First-principles data

When MnIr2 (space group Cmmm) (ε_[010] = +3.6%, uniaxial) is calculated with SevenNet-l3i5 (machine-learned potential), the lowest zone-center optical phonon frequency (negative if imaginary) is 70.46 cm-1.

We ran optB88-vdW on SrCu2GaSn (space group Imm2) and found that its theoretical bandgap is 0.00 eV.

We ran vdW-DF3-opt1 on GeSi3 (space group R3m) ((0001) in-plane biaxial strain of +1.6%) and found that its cell volume per atom is 21.3 Å³ per atom.

We ran PET-OMat-S (machine-learned potential) on NbAuLi (space group Cmme) (at p = 12 GPa) and found that its lowest zone-center optical phonon frequency (negative if imaginary) is 43.70 cm-1.

When Sr2Al2O5 (space group C2/m) is calculated with MACE-MPA-0 (machine-learned potential), the formation energy per atom is -3.02 eV atom⁻¹.

When InAl2SbAs2 (space group Cm) is calculated with HSE (remark: doubtful: it includes the strain energy of another functional's geometry), the formation energy per atom is -0.43 eV atom⁻¹.

When LaInOSe2 (space group Aem2) is calculated with r²SCAN+D3(BJ)-ATM, the cell volume per atom is 22.9 Å³ per atom.

We ran GGA-PBEsol on Zn2Cd2SSeTe2 (space group Fmm2) and found that its formation energy per atom is -0.49 eV atom⁻¹.

When KLiTlTaSe4 (space group I222) is calculated with GGA-PBEsol, the reciprocal of the direction-averaged inverse hole effective mass is 0.949 m0, the shear modulus (VRH average) is 9.91 GPa, the isotropic Young's modulus in the Voigt–Reuss–Hill (VRH) scheme is 25.99 GPa, the Hill-averaged Poisson ratio is 0.311 and the isotropic aggregate V_P is 2.497 km s⁻¹.

We ran HSE on PtCuPS2 (space group Cmc2_1) (remark: doubtful: it includes the strain energy of another functional's geometry) and found that its formation energy per atom is -0.54 eV atom⁻¹.

When columbium ((001) in-plane biaxial strain of -2%) is calculated with PBEsol+DMFT, the theoretical bandgap is 0.00 eV. When unstrained Nb (Im-3m) is measured, the band gap is 0 eV (a metal, no gap).

We ran GFN1-xTB (tight binding) on Ge3Si2 (space group R-3m) (+3% biaxial strain in the (0001) plane) (remark: without LO-TO splitting) and found that its maximum zone-center phonon frequency (no LO-TO splitting) is 367 cm-1.

We ran BEEF-vdW on V4CN (space group P-3m1) and found that its cell volume per atom is 10.8 Å³ per atom.

When Sn2SiGe5 (space group Cm) ((001) in-plane biaxial strain of +3%) is calculated with PET-MAD-S 1.6 (machine-learned potential), the cell volume per atom is 26.3 Å³ per atom.

When SrCaPd2O6 (space group Amm2) is calculated with r²SCAN, the reciprocal of the direction-averaged inverse hole effective mass is 2.226 m0, the ω_max(Γ) of the simulation cell is 633.5 cm-1 and the formation energy referenced to the Cmcm phases of CaPdO3 and SrPdO3 is 7.089 meV per atom.

When TaTi2Mo3Al2 (space group C2) is calculated with rVV10 (remark: doubtful: it includes the strain energy of another functional's geometry), the formation energy per atom is -0.22 eV atom⁻¹.

When CdCuOS (space group P4/nmm) (biaxially strained by +1.5% in the (100) plane, cell otherwise fixed) is calculated with optB88-vdW, the density of states N(E) averaged over approximately E_F ± 0.2 eV is 0.334 states/eV per atom, the total energy per atom referenced to zero strain is 2.814 meV per atom and the average in-plane stress (σ_xx + σ_yy)/2 (tensile > 0) is 1.788 GPa.

We ran DFT-LDA on Pt3SO5 (space group R3) and found that its electron effective mass m* is 0.92 m0.

We ran PET-OMAD-S (machine-learned potential) on Ga4AlSb5 (space group I-4) and found that its formation energy per atom is -0.12 eV atom⁻¹.

When Cs4Pt2S2TeSe (space group Cm) (at 6 GPa) is calculated with r²SCAN+D3(BJ)-ATM, the average electronic part of the relative permittivity is 6.181 and the directionally averaged long-wavelength refractive index is 2.486.

When Fe2P-type Pt2Ge (space group P-62m) is calculated with optB88-vdW, the density of states N(E) averaged over approximately E_F ± 0.2 eV is 0.231 states/eV per atom.

We ran MACE-MPA-0 (machine-learned potential) on Si7C (space group Amm2) (remark: without LO-TO splitting) and found that its maximum zone-center phonon frequency (no LO-TO splitting) is 507 cm-1.

We ran LC-ωPBE on chalcopyrite copper aluminum selenide (remark: without LO-TO splitting) and found that its maximum zone-center phonon frequency (no LO-TO splitting) is 394 cm-1.

When YScGe2O7 (space group C2) ((001) in-plane biaxial strain of -0.8%) is calculated with HSE, the longest O bond length in the first coordination shell is 1.756 Å and the strain along the (001) plane normal is 0.834 %.